First-principles data

With r2SCAN+rVV10, we obtain for a surface W atom (bonded to H and 10 W, and to C of the adsorbate; level with the adsorbate-free surface's top heavy atom; one of 2 alike) beside intact adsorbed MgCp2 on bare W(110) (coverage 0.88 per nm²) (remark: partly dissociated, with a bond stretched by over 18%) a d(W–H) of 2.03 angstrom, a minimum W–W bond length of 2.65 angstrom, a max. W-W bond distance of 3.21 angstrom and a substrate–adsorbate bond distance d(W–C) of 2.29 angstrom.